{"formula": "Sb2Te3", "case": "isolated sheet, biaxial in-plane strain ε = -1%", "xc": "PBE+D3(BJ)", "ionisation energy [eV]": 4.7}
{"formula": "MoSe2", "case": "isolated sheet", "xc": "DFT-PBE", "ionisation energy [eV]": 5.3}
{"formula": "Sb2SnTe4", "case": "isolated sheet", "xc": "DFT-r2SCAN", "ionisation energy [eV]": 4.8}
{"formula": "ClCrO", "case": "isolated sheet", "xc": "DFT (LDA)", "ionisation energy [eV]": 5.5}